Calculated properties

The (010) surface of CrSi11O25 [P1] (no spin) was studied in DFT (r2SCAN) (remark: may be polar), where its surface energy equals 1.41 J/m2. Within r2SCAN+rVV10, Au₂Cs₂Pt [#64] is found to have a shear modulus of 19 GPa and a Young's modulus of 49 GPa.